DFT results

Crystal, Symmetry, Case, Theory, Remark, Result, experiment
SnZnPdIr, "I-4m2, #119", -, SevenNet-0 (machine-learned potential), -, elastic stiffness constant C44 25.58 GPa; ν_VRH 0.458; polycrystalline P-wave velocity 3.730 km/s; isotropic aggregate VS 1.034 km/s; θD from elastic constants 139.4 K, -
iron(II) pyrophosphate (Fe2P2O7), "C2/m, #12", "(010) face, film thickness 12.0 Å", PET-OMat-S (machine-learned potential), -, γ_surf 0.7 J/m^2, -
ordered RhNiAs0.5P0.5, "P4mm, #99", "Co_As center, 1 of 4 replaced", r2SCAN, -, ΔE_sub 2.5 eV, -
SbSe2, -, "Si_Sb center in a sheet, 1 of 12 replaced", HSE06, -, theoretical occupied-unoccupied gap 0.000 eV, -
PrAlH6, R-3m, "(11-20) surface, 15.7 Å film", PBEsol, -, distance between the top and bottom atomic planes of the slab 14.91 Å; shortest interatomic distance d_min 1.706 Å, -
Nb4C2SiGe, P-6m2, "N substituting for C, 1 in 8", OFR2, doubtful: it includes the strain energy of another functional's geometry, ΔE_sub -0.8 eV, -
L12 Ru3Nb, -, "Pb_Nb center, 1 of 8 replaced", r2SCAN+rVV10, doubtful, ΔE_sub 2.9 eV, -
CSi7, "C2/m, #12", -, vdW-DF-cx, -, density of states within about 0.2 eV of the Fermi energy 0.388 states/eV per atom, -
V5P3, P63/mcm, "neutral C interstitial, 32-atom cell", r2SCAN, -, largest displacement magnitude among host-lattice atoms 0.077 Å, -
Sn2CaTe3 (100) surface, "Immm, #71", film thickness 11.2 Å, LDA, -, valence band maximum below the vacuum level 4.4 eV, -
In2Ge2O7, Fd-3m, "Ru substituting for Ge, 1 in 8", HSE06, "doubtful: differences from other cells or methods may come from unequal k-meshes, smearings or other settings", maximum spin magnetic moment on a single atom 1.377 μB, -
Ba2UMnS5O, I4mm, -, r2SCAN, -, maximum spin magnetic moment on a single atom 4.276 μB, -
PdPtMg2, "Cmmm, #65", "Ni_Pt center, 1 of 8 replaced", HSE06, -, ΔE_sub 1.7 eV, -
IrRh3, I4/mmm, "(100) surface, 5.7 Å film", r2SCAN, -, ⟨dNN⟩ 2.620 Å; distance between the top and bottom atomic planes of the slab 3.676 Å; shortest interatomic distance d_min 2.614 Å, -
trirutile zinc tantalate, -, -, DD-RSH-CAM, -, theoretical widest DOS gap near the Fermi level EF 5.523 eV; theoretical occupied-unoccupied gap 5.523 eV, ZnTa2O6 (Pbcn): band gap = 4.36 eV
InLa3O3, "C2/m, #12", "O_i^{×} center, pure-element reservoirs, 28-atom supercell", r2SCAN, -, defect formation enthalpy ΔHf -4.4 eV, -
IrCr3Hf2, "P6_3/mmc, #194", -, r2SCAN, -, E_form -0.2 eV per atom, -
InB3N4 (11-20) surface, "P3m1, #156", film thickness 5.5 Å, HSE06, "doubtful: the cells may differ in a second way, such as a distortion that only some of them made, so their differences needn't come from the stated change", ⟨dNN⟩ 1.509 Å; distance between the top and bottom atomic planes of the slab 5.531 Å, -
HfCo2Si2, "I4/mmm, #139", "Ir_Co center, 1 of 10 replaced", r2SCAN, -, a-axis lattice constant 3.725 Å; c lattice constant 9.592 Å; mean dopant–neighbour distance over the 4 closest atoms 2.314 Å; ΔV_atom/V_atom 1.876 %, -
TaIrSi, Pnma, "W substituting for Ta, 1 in 8", r2SCAN+SOC, -, density of states within about 0.4 eV of the Fermi energy 0.325 states/eV per atom, -
AlAgY, "P31m, #157", "Al_i^{×} center, 54-atom host supercell", r2SCAN+D3(BJ)-ATM, -, density of states within about 0.4 eV of the Fermi energy 0.501 states/eV per atom, -
In2Cu3Pd4, "C2/m, #12", "Cu_In^{×} center, pure-element reservoirs, 36-atom supercell", optB88-vdW, doubtful: it includes the strain energy of another functional's geometry, defect formation enthalpy ΔHf 0.6 eV, -
Ni5Co, "P-6m2, #187", -, PBEsol, -, total magnetic moment per atom 0.8 μ_B/atom, -
ordered ZrSn0.375Si0.125Ge0.5, "Cm, #8", -, PET-OMat-S (machine-learned potential), -, GH 50.94 GPa; aggregate Young's modulus Y (VRH) 132.4 GPa; highest Gamma-point phonon wavenumber of the calculated cell 330.9 cm⁻¹; excess enthalpy over a mechanical mixture of Pmc21 Zr2SiGe and Pmc21 Zr2SnGe 3.849 meV atom⁻¹; ν_VRH 0.299; polycrystalline P-wave velocity 5.000 km/s, -
GaMnGe, "I4/mmm, #139", "V_Ga^{×} center, pure-element reservoirs, 30-atom supercell", PBEsol, -, defect formation enthalpy ΔHf 1.3 eV, -
glaserite-type V2ScK3O8, -, "v_O^{×} center (2-fold site), pure-element reservoirs, 42-atom supercell", r2SCAN+rVV10, -, defect formation enthalpy ΔHf 5.4 eV, -
PdIr2Cr, "R-3m, #166", -, SevenNet-l3i5 (machine-learned potential), -, E_form -0.1 eV per atom, -
SnHf2Pb3O9, "P3m1, #156", "V_Hf^{×} center (site 1 of 2), 30-atom host supercell", PBEsol0, -, theoretical widest DOS gap near the Fermi level EF 1.389 eV; theoretical occupied-unoccupied gap 0.855 eV; total magnetization of the cell 4 μB; maximum spin magnetic moment on a single atom 0.897 μB, -
RbLi2AcBi2, P-3m1, "(11-20) surface, 7.3 Å film", HSE06, -, theoretical electronic band gap 1.0 eV, -
RbKS, Pnma, "(100) surface, 12.2 Å film", LDA, -, theoretical smallest direct gap 1.849 eV, -
ordered Sc0.5In0.25Al0.25N, "P4mm, #99", "Ca_Sc center (site 2 of 2), 1 of 8 replaced", r2SCAN+rVV10, doubtful, total magnetization of the cell 0.371 μB; maximum spin magnetic moment on a single atom 0.036 μB, -
NiRhLaSi2 (100) surface, "P4/nmm, #129", film thickness 8.2 Å, WC, -, density of states within about 0.2 eV of the Fermi energy 0.694 states/eV per atom, -